Simulation summary

Compound  Space group  System  Functional  Remark  Result
α-quartz SiO2  P3221  Hg on Si's site, charge -1, spin 1/2, about C2 symmetry, nucleus: Si with 4 O at 1.60 to 1.62 Å, 6.23 Å from the atom with the most spin, mean of 2 alike  r²SCAN on HSE06 geometries  the isotropic part lacks core polarization  isotropic HFCC of ²⁹Si -2.07 MHz; b(²⁹Si) (A∥ = a + 2b) -0.32 MHz
hydroxylated α-Al2O3 (0001) facet with bridge-bonded OH at a surface concentration of 15.3/nm²  -  O atom (in C4H10AlO; bonded to C and Al; accepting an H bond from O) of the adsorbed product of the step O-AlEt2* + H2O2 → O-AlEt(OEt)* + H2O (earlier: AlEt3 monomer binds at O-H and loses Et as C2H6), coverage 0.73 per nm²  r²SCAN ΔSCF on r²SCAN+rVV10 geometries  its lab check passed, but had no case like this; the product may have lower forms  E_B(O 1s) (adsorbate-free surface E_vac = 0, calibrated to one experimental line) 535.22 eV; XPS chemical shift of O 1s from the substrate component 0.98 eV; initial-state component of the O 1s binding energy shift with respect to the substrate line 0.41 eV; O 1s core-level shift from the substrate line (final-state part only) 0.57 eV